- B2 TiOs [Pm-3m]: DFT-PBEsol bulk modulus B 270 GPa
- Sn<sub>2</sub>GePb [No. 156], uniaxially strained by -1% along [0001]: rev-vdW-DF2 atomic volume 35.0 A^3/atom
- PdSi4 [Ccce]: PET-OMAD-S (machine-learned potential) Debye temperature (elastic) 444.1 K
- In<sub>2</sub>TeSe [No. 8]: LDA (VWN) (remark: doubtful: the gap is so narrow that the bands may be crossed or inverted) calculated bandgap energy 0.13 eV
- NiPt<sub>2</sub>Co [No. 8]: DFT-PBEsol atomic volume 13.0 A^3/atom
- V<sub>2</sub>Ti<sub>4</sub>HfN<sub>7</sub> [No. 160]: PET-OMat-S (machine-learned potential) elastic stiffness c44 174.6 GPa
- NaO [No. 71], -3.6% biaxial strain parallel to (010): r2SCAN+D3(BJ) m<sub>e</sub>* 0.73 m_0
- SiO<sub>2</sub> [No. 180], ε<sub>biax</sub> = +2.4% in the (0001) plane, all other strains zero: DFT (LDA) calculated bandgap energy 5.25 eV [experimental value: unstrained SiO2 (phase not stated): band gap = 9.0 eV (300 K)]